Calculated properties

## intermetallic Mg2Y3Sc (space group P4/mmm), -1.5% uniaxial strain parallel to [100]
HSE06 results
V/N: 28.4 Å3/atom

## A15 V3Ir, (111)-plane biaxial strain: +1.2%
WC results
N(E) within ~0.2 eV of E_F: 0.689 states/eV per atom